uncovered TiN(100) vs. amorphous Si3N4 functionalized with NH2 at 4.3/nm² and NH at 4.3/nm², initial uptake of bis(ethylcyclopentadienyl)ruthenium after the inhibitor pyridine (100 Pa; a layer with a one-molecule gap in each cell wherever it stays), P_prec = 10 Pa / transition-state theory on r2SCAN+rVV10 (no better than guessing on published processes) (remark: this method missed its lab check on sticking probabilities; first steps on ideal surfaces, not a film's selectivity; one patch of a glass that a learned potential made; the slab has a lower form; this approach missed its lab check on selectivity; uptake on Si3N4 is rough; uptake on TiN(100) may be too low) / lg of the uptake rate on TiN(100) relative to that on Si3N4, at 150 °C -44.9 / lg of the uptake rate on TiN(100) relative to that on Si3N4, at 250 °C -36.2 / lg of the uptake rate on TiN(100) relative to that on Si3N4, at 350 °C -30.3